DFT results

Task: estimate the DFT-r2SCAN result for Al12FeHf3 in P4/mmm.
Answer: average net Bader charge per Hf atom 0.67 e, average net Bader charge per Fe atom -1.10 e and average net Bader charge per Al atom -0.08 e

Task: estimate the DFT-r2SCAN result for Rh3Zn2Ga in P-3m1.
Answer: Ga 4p orbital occupancy per atom 2.3 and barycentre of the filled part of the Ga 4p band referenced to the Fermi energy -3.89 eV

Task: estimate the DFT-r2SCAN result for KClO3 in Pnma.
Answer: average Bader volume per K atom 19.8 Å^3, average Bader volume per Cl atom 12.3 Å^3 and average Bader volume per O atom 17.3 Å^3

Task: estimate the DFT-r2SCAN result for Eu3GdO16V4 in C222.
Answer: saturation magnetic polarisation Js 0.38 T

Q: What does DFT-r2SCAN give for SmRhSi3 in I4mm?
A: The mean imaginary part of the interband dielectric function from 800 to 2500 nm is 32.

Task: estimate the DFT-r2SCAN result for PdTa2Ti5 in Fmm2.
Answer: ρλ along the worst axis 12.8 ×10⁻¹⁶ Ω m² and degree of spin polarization of the current 0.0 %

Task: estimate the DFT-r2SCAN result for Ge6Ir7La4 in Im-3m.
Answer: average net Bader charge per La atom 1.58 e, average net Bader charge per Ir atom -0.89 e and average net Bader charge per Ge atom -0.02 e

Task: estimate the DFT-r2SCAN result for Co4InNb in F-43m.
Answer: free-carrier plasma frequency 2.41 eV, vF,rms 1.76 ×10⁵ m/s, electrical resistivity times electron MFP 15.7 ×10⁻¹⁶ Ω m² and degree of spin polarization of the current -65 %

Task: estimate the r2SCAN+rVV10 shifted to the HSE06 gap result for K2Cu2SeS in Amm2.
Answer: refractive index na at 589 nm 2.74, refractive index nb at 589 nm 1.87 and c-axis refractive index at 589 nm 2.19

Q: What does r2SCAN+U give for Ca2MnGaO5 in Ima2?
A: The average net Bader charge per Ca atom is 1.60 e, the average net Bader charge per Mn atom is 1.80 e, the average net Bader charge per Ga atom is 1.87 e and the average net Bader charge per O atom is -1.37 e.

Task: estimate the DFT-r2SCAN result for As2Cu3Na2Rb in R-3m.
Answer: formation energy per atom -0.4 eV atom⁻¹

Q: What does DFT-r2SCAN give for Y5Sc in P-62m (remark: metallic, and in good metals electrons carry most of the heat)?
A: The bulk/shear modulus ratio is 1.49, the speed of longitudinal sound waves is 4.43 km s⁻¹, the transverse wave speed cT is 2.63 km s⁻¹, the Debye-averaged speed of sound is 2.92 km s⁻¹, the Debye temperature θD is 273 K and the κL,min is 0.53 W/m·K.

Q: What does r2SCAN+rVV10 give for C12H16O3 in P21?
A: The average net Bader charge per C atom is 0.14 e, the average net Bader charge per H atom is 0.12 e and the average net Bader charge per O atom is -1.20 e.

Q: What does DFT-r2SCAN give for Cu8Ni4Y in I4/mmm?
A: The shear modulus is 59.2 GPa, the modulus of elasticity in tension is 158 GPa, the transverse contraction ratio is 0.33, the ρ_calc is 8.54 g/cm³, the modulus of hydrostatic compression is 156 GPa and the universal elastic anisotropy (AU) is 0.60.

Q: What does r2SCAN shifted to the HSE06 gap give for KSi in P-43n?
A: The static refractive index n(0) is 2.60, the ε∞ is 6.74, the index of refraction n for 589 nm light is 3.15, the lowest photon energy with direct absorption coefficient α_dir ≥ 1 μm⁻¹ is 1.85 eV, the calculated energy difference ΔE (absorption onset minus band gap) is 0.03 eV and the lowest photon energy with direct absorption coefficient α_dir ≥ 10 μm⁻¹ is 2.49 eV.

Task: estimate the DFT-r2SCAN result for Zr2Sb in Pnma.
Answer: Zr 4d orbital occupancy per atom 3.2, barycentre of the filled part of the Zr 4d band referenced to the Fermi energy -1.54 eV, Sb 5s orbital occupancy per atom 1.4, barycentre of the filled part of the Sb 5s band referenced to the Fermi energy -10.12 eV, Sb 5p orbital occupancy per atom 3.6 and barycentre of the filled part of the Sb 5p band referenced to the Fermi energy -3.54 eV

Q: What does DFT-HSE06 give for AtBi3O4 in P4/mmm?
A: The calculated band gap Eg is 1.2 eV.

Q: What does r2SCAN+rVV10 give for AgBiBr5Na in C2/c?
A: The zz component of the Na electric-field-gradient tensor in its principal axis system is 0.95 ×10²¹ V/m², the EFG asymmetry parameter η at the Na site is 0.32, the magnitude of CQ(Na) is 2.38 MHz, the highest Na NQR frequency is 1.21 MHz, the zz component of the Ag electric-field-gradient tensor in its principal axis system is 3.31 ×10²¹ V/m² and the EFG asymmetry parameter η at the Ag site is 0.85.

Q: What does DFT-r2SCAN give for Al2BCaRu2 in P4/mmm?
A: The mean atomic volume is 16 Å3/atom.

Q: What does DFT-r2SCAN give for B6HfO18Sr7 in R-3?
A: The electron DOS effective mass is 0.69 m_0, the conduction band effective density of states Nc at 300 K is 1.4e+19 per cm³, the E_CB2 − E_CB1 is 0.33 eV, the mh is 8.2 m_0, the density-of-states mass md* for holes is 15 m_0 and the effective density of states in the valence band at 300 K is 1.5e+21 per cm³.

Q: What does DFT-r2SCAN give for Li2La3CmSb2O12 in P1?
A: The mh* (19° from b*) is 6.9 m_0, the hole eff. mass (20° from [10−1]) is 28 m_0 and the hole eff. mass (12° from [101]) is 31 m_0.

Q: What does DFT-r2SCAN give for Rb5TcO4F2 in Amm2?
A: The average Bader volume per Rb atom is 26.5 Å^3, the average Bader volume per Tc atom is 13.9 Å^3, the average Bader volume per O atom is 19.2 Å^3 and the average Bader volume per F atom is 18.6 Å^3.

Q: What does r2SCAN+rVV10 give for the 121Sb Mössbauer spectrum of Li3S18Sb11 in P1?
A: The average isomer shift relative to InSb is -5.82 mm/s.

Task: estimate the r2SCAN+rVV10 result for GeTe8Ti4 in R3m.
Answer: mean atomic volume 28 Å3/atom

Q: What does DFT-HSE06 give for CeO6TiV2 in P1?
A: The maximum magnitude of the atomic-sphere moment μ(V) is 2.11 μB and the maximum magnitude of the atomic-sphere moment μ(Ce) is 0.94 μB.

Task: estimate the DFT-r2SCAN result for GaPd6Te in P4/mmm.
Answer: C11 203 GPa, C12 135 GPa, C13 138 GPa, C33 201 GPa, C44 51.0 GPa and C66 52.6 GPa

Task: estimate the DFT-r2SCAN result for LaMnN3 in P-1.
Answer: CBM effective mass 1.00 m_0

Task: estimate the DFT-r2SCAN result for Ca2MgY in P4mm.
Answer: mean atomic volume 35 Å3/atom

Q: What does DFT-r2SCAN give for Cr2Ni9Sn in P4/mmm?
A: The shear modulus is 86.1 GPa, the modulus of elasticity in tension is 225 GPa, the transverse contraction ratio is 0.30, the ρ_calc is 9.03 g/cm³, the modulus of hydrostatic compression is 191 GPa and the universal elastic anisotropy (AU) is 1.3.

Task: estimate the r2SCAN+rVV10 shifted to the HSE06 gap result for C3H6N2O in I41/a.
Answer: static refractive index n(0) 1.64, ε∞ 2.70, index of refraction n for 589 nm light 1.66, static electronic birefringence 0.126, birefringence Δn at 589 nm 0.132 and Abbe's number 57

Q: What does DFT-r2SCAN give for BaF5Lu in C2/c?
A: The F 2p orbital occupancy per atom is 5.7 and the normalized first moment of the occupied F 2p projected density of states about the VBM is -1.78 eV.

Task: estimate the DFT-r2SCAN result for AuGa3Sr in I4mm.
Answer: g(EF) 0.33 per eV per atom